Simulation summary

Calculations on NH3 adsorbed on GaN(10-10), with one OH on each top Ga and one H on each top N (coverage 1.01 per nm², intact) with RPBE-D3//r2SCAN+rVV10 (remark: not checked against measurements) yield an energy of adsorption, negative when adsorption is favorable of -0.49 eV. With rev-vdW-DF2//r2SCAN+rVV10, we obtain for the etch step (*Si)GeCl3 + Cl(g) → *Si• + GeCl4(g) (Cl• breaking the last Ge-Si back bond, from the Ge side) on Si(111) covered by 1 ML H (one per top Si atom) (periodic surface cell, 1.15 nm² in area) (remark: r2SCAN+rVV10 missed its lab check on barriers; semilocal DFT tends to lower or remove radicals' barriers; the saddle covers only a later part of the step; without the halogen atom's spin-orbit coupling) a transition-state energy vs. reactants at infinite separation of -0.82 eV. With rev-vdW-DF2, we obtain for the reaction Ir(cod)Cp(g) + 7/6 HCHO(g) → Ir(s) + 17/6 CpH(g) + 7/6 H2O(g) (cod: 1,5-cyclooctadiene) (remark: this method missed its lab check, putting depositions too far uphill) a reaction energy (electronic) of -0.06 eV, a reaction free energy at 200 °C with each gas at 1 bar of -1.79 eV, a reaction free energy at 300 °C with each gas at 1 bar of -2.12 eV and a reaction free energy at 400 °C with each gas at 1 bar of -2.45 eV. With DD-PBE0 on HSE06 geometries, we obtain for Pt on Ga's site in InGaZnO4 in P2/m (Ga and Zn ordered in rows, charge 0, spin 1/2, about Cs symmetry, nucleus: Pt with 5 O at 2.02 to 2.18 Å, part of the defect and with the most spin) (remark: transition-metal guests' couplings missed their lab check; the orbital term is left out, and may be large) an anisotropic ¹⁹⁵Pt hyperfine coupling constant b (A∥ = a + 2b) of 244 MHz. With r2SCAN+rVV10, we obtain for initially clean monoclinic ZrO2(-111) with 0.8 O per nm² each replaced by 2 Cl (periodic surface cell, 1.33 nm² in area) a Bader charge state (average net charge) of newly added Cl attached to 2 Zr of -0.71 e and a d_Cl-Zr (avg.), added Cl bound to 2 Zr of 2.707 Å. With transition-state theory on ωB97M-V//r2SCAN+rVV10, we obtain for H2 adsorbed on amorphous Al2O3 with 7.2 OH per nm², carrying the product of O-H* + Ru(PhEt)(Et-chd) → O-Ru(PhEt)(Et-chd·H)* (1.11 nm² cell, gas at 10 Pa) (remark: not checked against measurements; one patch of a glass that a learned potential made; the slab has a lower form) a log10 θeq of the intact molecule at 250 °C, neglecting reactions of -7.2. With PBEsol, we obtain for ruthenium monosilicide in Pm-3m, #221 (tensile axis ∥ [110], all other σij = 0) (remark: past the first instability in r2SCAN) a σ_true at 7.5% tensile strain of 18.5 GPa, a σ_true at 10% tensile strain of 23.4 GPa, a σ_true at 12.5% tensile strain of 27.2 GPa, a σ_true at 15% tensile strain of 30.1 GPa, a σ_true at 17.5% tensile strain of 32.2 GPa and a σ_true at 20% tensile strain of 33.6 GPa. Calculations on MoCl5 adsorbed on a full inhibitor layer of butyltrihydroxysilane (bound by Si(nBu)(OH)3 + H* → SiC4H11O2* + H2O; 2.8 per nm²) on amorphous SiO2 with 4.1 OH/nm² (1.45 nm² of surface per supercell) with optB88-vdW//r2SCAN+rVV10 (remark: not checked against measurements; one patch of a glass that a learned potential made; the slab has a lower form) yield a molecular adsorption energy, E(surface + molecule) − E(surface) − E(molecule) of -1.23 eV. Calculations on an In atom (bonded to 5 O at 2.10 to 2.20 Å) in amorphous In-Ga-Zn oxide (In:Ga:Zn = 3:1:1) (defect-free, quenched sample 3) with r2SCAN with semicore states (remark: such values missed their lab check, which had only other elements; a learned potential made the glass) yield a ¹¹⁵In nuclear quadrupole coupling constant (C_Q) of 371 MHz. With r2SCAN, we obtain for wz-AlN:Mg,V with 4.17% Mg and 2.08% V as percentages of all cation sites (relaxed lattice parameters and positions (zero stress), one Al45Mg2VN48 SQS, no configurational averaging) an ε⊥(0) relative to c at fixed strain of 8.19 and a static relative permittivity εr along c at constant strain of 9.82. Calculations on a substitutional fluorine impurity (F_O) in an amorphous oxide of Ga and Zn in the atomic ratio 1:5 (avg. over sites) with HSE06 (remark: a learned potential made the glass; not checked against measurements) yield a ΔE for filling V_O with ½F2 (q = 0 → +1, EF = E_CBM, negative if favorable) of -3.93 eV and a ΔE for filling V_O with ½F2 (q = +2 → +1, EF = E_CBM, negative if favorable) of -4.80 eV. Calculations on hydrolytic cleavage of the silicon–oxygen bond of the SiO2 model compound Si(OSiH3)2F-OSiH3 facilitated by aqueous NH3 (3 extra explicit H2O, [etchant] = 1 M, associative pathway) with LC-ωPBE-D3(BJ)/SMD//B3LYP-D4 (remark: this method missed its lab check; in ωB97M-V/SMD it lies below a neighboring minimum, so is no barrier from that side) yield a ΔG(TS2, 2 H transfers) vs. separated reactants at 25 °C of 47.3 kJ/mol and a Gibbs energy of the third activated complex (breaking of the Si-O bond and transfer of H) minus that of the separated reactants at 25 °C of 52.7 kJ/mol.